r2SCAN on HSE06 geometries predicts that the zinc-tungsten pair (ZnGa–WIn) in IGZO in #10 (Ga and Zn ordered in rows, charge +1, spin 1/2, on the In site with 6 O at a mean 2.19 Å, about C1 symmetry, nucleus: O with 1 W at 2.03 Å, 1 Zn at 2.04 Å and 2 In at 2.21 to 2.24 Å, 2.03 Å from the atom with the most spin) has a quadrupole coupling eQVzz/h of ¹⁷O of -0.95 MHz and a net spin on the atom (in its Voronoi cell) of 0.042 electrons.
harmonic transition-state theory on optB88-vdW//rev-vdW-DF2 gives *Mo(HBr)NBr$_2$ → *MoNBr$_2$ + *HBr on β-Mo$_2$N(001) (Mo/N-terminated) (remark: the same calculation in rev-vdW-DF2 missed its lab check on barriers; the saddle has no imaginary mode on a rigid slab) a log10 of the backward rate constant in s⁻¹ (300 °C, per site at unit coverages) of 11.4.
r2SCAN-D4/SMD//B3LYP-D4 predicts that the aqueous cleavage of the Si-Ge bond of SiH(GeH3)2-GeH3 (a cluster model of SiGe) by water (helped by NH3) (3 further explicit waters, etchant at 1 mol/L, direct path with no adduct) (remark: this method missed its lab check) has a Gibbs energy of the reactant complex relative to the separated reactants (25 °C) of 30.1 kJ/mol, a Gibbs energy of the first transition state relative to the separated reactants (Si-O forms, Si-Ge breaks and H transfer, 25 °C) of 74.7 kJ/mol, a Gibbs energy of the intermediate relative to the separated reactants (with the bond broken and a new group on the center, 25 °C) of 53.9 kJ/mol, a Gibbs energy of the second transition state relative to the separated reactants (H transfer, 25 °C) of 53.3 kJ/mol and a Gibbs energy of the product complex relative to the separated reactants (25 °C) of -22.3 kJ/mol.
PBEsol on r2SCAN geometries gives antimony interstitial in amorphous Ni$_{60}$Nb$_{40}$ (starting positions at the largest voids, after relaxation, mean over sites) (remark: the same calculation in r2SCAN missed its lab check; a learned potential made the glass; single hops understate the barrier to diffusion) a barrier of the easiest single hop of 1.69 eV.
ωB97M-V/SMD//B3LYP-D4 predicts that the first intermediate in the aqueous cleavage of the Si-H bond of Si(SiH3)2F-H (a cluster model of silicon) by NH2O⁻ (3 further explicit waters, etchant at 1 mol/L, associative path; at this point: adduct) has a Si-H Wiberg bond order (bond to the leaving group) of 0.90, an intrinsic atomic orbital charge on the central Si of 0.78 e, an intrinsic atomic orbital charge on the leaving H of -0.18 e and a Si-O Wiberg bond order (new bond) of 0.49.
PBEsol ΔSCF on r2SCAN+rVV10 geometries predicts that a surface O atom (bonded to H and 2 La, and to Al of the adsorbate; donating an H bond to O; 0.2 Å above the adsorbate-free surface's top heavy atom) beside the adsorbed product of the step O-AlEt2* + H2O → O-AlEt(OH)* + C2H6 (earlier: AlEt3 monomer binds at O-H and loses Et as C2H6) on (0001)-oriented hexagonal La$_2$O$_3$ with a hydroxylated surface carrying 10.0 OH sites per nm² (adsorbed at an areal density of 0.83/nm²) (remark: its lab check passed, but had no case like this; one of several forms of this termination; the surface is metastable, as it has a lower form; the product may have lower forms; a little less sure, as it converged slowly) has a core-level O 1s binding energy (from the vacuum level of the adsorbate-free surface, calibrated to one measured line) of 535.28 eV.
G0W0@ωB97X-D3(BJ)//ωB97X-D3(BJ) predicts that gaseous SbHBr2 (name: dibromohydridoantimony) has a binding energy of occupied level 1 (counted from the highest, with levels of like energy grouped) of 9.8 eV.
HSE06-D3(BJ)//r2SCAN+rVV10 gives the reaction AlCl3(g) → AlCl2* + Cl* (dissociative adsorption; AlCl2 goes to the N atom and Cl to the Ga atom) at two top atoms that face each other across a trough (bare Ga and bare N) on GaN(10$\bar{1}$0) clean surface (1.32 nm² supercell) (remark: r2SCAN+rVV10 missed its lab check on barriers) an activation barrier (from the adsorbed state) of 0.24 eV, a transition-state energy (relative to the separated reactants) of -3.46 eV and a reverse barrier (from an intermediate) of 0.17 eV.
HSE06 gives the niobium-fluorine pair (NbHf–FO) in monoclinic hafnium oxide in #14 (lowest formation energy configuration for each q) (remark: not checked against measurements) a transition level above valence band (+1/0) of 4.08 eV, a pressure coefficient of the transition level's height above the valence band (+1/0) of 19 meV/GPa and a pressure coefficient of the transition level's depth below the conduction band (+1/0) of -19 meV/GPa.
r2SCAN+rVV10 predicts that Pbcn-phase HfO$_2$ with 3.12% uncompensated O vacancies on the O sublattice (epitaxially constrained to the polar phase's -2% biaxially strained (001) plane, in its own most stable orientation, Hf$_{32}$O$_{62}$ cell) has a volume per cation site of 35.84 Å³ and a mean in-plane stress (positive if tensile) of -2.3 GPa.
r2SCAN gives substitutional O on the P site at the In-core undissociated 60° dislocation in indium phosphide in #216 (Burgers vector 1/2⟨110⟩, line along ⟨110⟩, glide plane (111), core structure: glide set, with a 5/7 ring and a single period, one defect per 16.7 Å of line) (remark: not checked against measurements) a transition level above the bulk valence band (+1/0, in the bulk) of 0.87 eV.
RPBE//r2SCAN+rVV10 gives initially bare W(110), after adsorbing 4.7 N per nm² (0.85 nm² cell) (remark: r2SCAN+rVV10 missed its lab check on level shifts) a work function of 4.96 eV and a change in work function from the unmodified surface of 0.31 eV.
PBEsol ΔSCF on r2SCAN+rVV10 geometries predicts that a surface Cu atom (bonded to 9 Cu, and to P of the adsorbate; 0.1 Å above the adsorbate-free surface's top heavy atom) beside intact adsorbed PF3 on bare Cu(111) (coverage 1.14 per nm²) (remark: its lab check passed, but had no case like this) has a core-level Cu 2p3/2 binding energy (from the Fermi level, calibrated to one measured line) of 933.43 eV and a core-level Cu 2p3/2 binding-energy shift (relative to the substrate's own line) of 0.62 eV.
r2SCAN+rVV10 gives Ag single atom on pristine InSe monolayer, free-standing (most stable binding configuration) a distance from the sheet's mid-plane of 0.02 Å, a Bader charge of Ag of -0.27 e, a Hirshfeld moment of Ag of 0.20 μB, a net spin moment of 1 μB and a shortest Ag-In distance of 2.79 Å.
rev-vdW-DF2 gives the transfer of one hydrogen atom from CH$_3$CH$_2$I* to the surface, leaving CH$_3$CHI*, on Ir(111) initially covered with 1.9 Cp rings/nm² (supercell area of 1.61 nm²) (remark: this method missed its lab check on clean surfaces' barriers; the layer has a lower arrangement that the search missed; any barrier to entering the layer is left out; further bonds break past the saddle) an energy of the transition state relative to the gas-phase reactant of 0.09 eV.
HISS predicts that a near-interface Si vacancy, SiO$_2$ on relaxed (001) Si$_{0.75}$Ge$_{0.25}$ (3.8 Å into Si$_{0.75}$Ge$_{0.25}$ from interface no. 1, site having 1 Ge and 3 Si atoms as bonding partners) (remark: one site in one model; shallow levels aren't counted; includes a wider rearrangement of the stack; the defect moves or rebonds away from this site) has a stable charge across the gap of Si0.75Ge0.25 of 0.00 e.
harmonic transition-state theory on r2SCAN+rVV10//rev-vdW-DF2 predicts that *(CH3)2NNH2 → *CH3N(CH2)NH2 + *H on PF3*-precovered Ru(0001), 2.9 PF3* nm⁻² (supercell area of 1.02 nm²) (remark: the same calculation in rev-vdW-DF2 missed its lab check on clean surfaces' barriers; any barrier to entering the layer is left out; may be too fast, as any rise to the separated fragments isn't counted) has a log10 of the reaction probability per collision from the gas (300 °C, if the layer doesn't block it) of 0.0.
r2SCAN with HSE06 band edges predicts that K on Ga's site in Ga7AlAs8 in F-43m (an ordered alloy, on the 24g site with 4 As neighbours at a mean 2.46 Å, with the pure elements as reservoirs) (remark: not converged with the cell's size; not checked against measurements) has a formation energy with Fermi level in mid gap of 3.23 eV and a most stable charge with Fermi level in mid gap of -1 e.
HSE06-D3(BJ)//r2SCAN+rVV10 gives the etch step (*Ge)2(*GeI)GeI + I(g) → (*Ge)2GeI2 + *GeI• (I• breaking the Ge-Ge dimer bond) on Ge(100)-(2×1), with one I on each dimer atom (1.28 nm² cell) (remark: this method missed its lab check on barriers; a barrierless path may exist; its electronic state is in doubt; semilocal DFT tends to lower or remove radicals' barriers; without the halogen atom's spin-orbit coupling) a transition-state energy (relative to the separated reactants) of 0.32 eV.
r2SCAN molecular dynamics gives the Si PKA in silicon carbide in #186 (PKA in 4H (one of the polytype's inequivalent sites, bonds to 4 C), 192-atom supercell at 0 K, launched ~3° from [11$\bar{2}$0], 37° from a nearest-neighbour bond, impact parameter 0.2 Å to the Si atom 3.1 Å in front) (remark: not checked against measurements) a threshold displacement energy (for any lasting damage) of 53.8 eV and a threshold displacement energy (for a Frenkel pair, not necessarily of the struck atom) of 53.8 eV.
ωB97M-V//ωB97X-D3(BJ) gives the gas-phase ligand-exchange reaction Rh(hfac)(CO)2 + AlCl3 → RhCl(CO)2 + Al(hfac)Cl2 (hfac: hexafluoroacetylacetonate) (remark: not checked against measurements) a transition-state enthalpy at 298 K (relative to the separated reactants, singlet path, step 1 of 2) of -82.4 kJ/mol.
HSE06 predicts that arsenic on the oxygen site (AsO) in bixbyite dysprosium oxide (each chemical potential set to the energy per atom of the pure element) (remark: an unsure finite-size correction; the guest's 4f shell is frozen; not checked against measurements) has a formation energy with Fermi level at valence band top (charge +7) of -3.84 eV.
PBEsol gives the band of the Si-O stretch of OH bonded to Mg and Si (3 modes per cell) at the reacting site after the step Mg-O-H* + HfCl4 → Mg-O-HfCl3* + HCl (earlier: MgCp2 binds at O-H and loses Cp as CpH, then H2O replaces the grafted group's Cp with OH, releasing CpH) on hydroxylated (101) face of α-cristobalite SiO$_2$ with 4.9 OH nm⁻² present as single silanols (1.6 nm² surface cell) (remark: not checked against measurements; the product may have lower forms; rough, from few k-points) an infrared intensity (per cell, summed over both in-plane directions) of 140 km/mol.
r2SCAN+rVV10 gives a perovskite (BaZrO$_3$)_8 cell with Zn occupying 1 and Nb occupying 2 of the Zr positions (most stable ordering identified (P4/m), optimized at zero stress) (remark: not checked against measurements; its symmetry isn't settled) a mean bond length of Zr of 2.092 Å, a shortest bond of Zr of 2.047 Å, an effective coordination number of Zr of 6, a largest displacement of Zr from its ideal site of 0.00 Å and a largest displacement of O from its ideal site of 0.13 Å.